Computed values

We ran HSE06 + spin-orbit coupling on holes in MgZn4Se5 (space group P3m1) and found that its highest power factor over relaxation time (300 K) is 3.5 ×10¹⁰ W/(m K² s), its highest power factor over relaxation time (600 K) is 11 ×10¹⁰ W/(m K² s) and its highest power factor over relaxation time (900 K) is 23 ×10¹⁰ W/(m K² s).
We ran HSE06 + spin-orbit coupling on holes in KSe3 (space group C2) and found that its highest power factor over relaxation time (with a coefficient of at least 100 microvolt per K, 600 K) is 12 ×10¹⁰ W/(m K² s).
When electrons in Bi4GeTe7 (space group P-3m1) is calculated with r²SCAN + spin-orbit coupling (remark: The undoped crystal's own electrons and holes change the coefficient by 10 μV/K or more up to 10¹⁹ per cm³ at 300 K, up to 10¹⁹ at 600 K and up to 10²⁰ at 900 K, and the second set's often at heavier doping and lower temperature too. Those values, of which some even have their sign reversed, hang on the gap, and on giving electrons and holes the same relaxation time. r2SCAN can close a real gap. HSE06 gives these bands a gap of 0.01 eV), the highest power factor over relaxation time (with a coefficient of at least 100 microvolt per K, 300 K) is 2.9 ×10¹⁰ W/(m K² s), the highest power factor over relaxation time (with a coefficient of at least 100 microvolt per K, 600 K) is 7.2 ×10¹⁰ W/(m K² s) and the highest power factor over relaxation time (with a coefficient of at least 100 microvolt per K, 900 K) is 14 ×10¹⁰ W/(m K² s).
We ran HSE06 + spin-orbit coupling on p-type transport in GeAs₄Se₇ (space group P3̄m1, no. 164) and found that its highest power factor over relaxation time (300 K) is 18 ×10¹⁰ W/(m K² s), its highest power factor over relaxation time (600 K) is 28 ×10¹⁰ W/(m K² s) and its highest power factor over relaxation time (900 K) is 38 ×10¹⁰ W/(m K² s).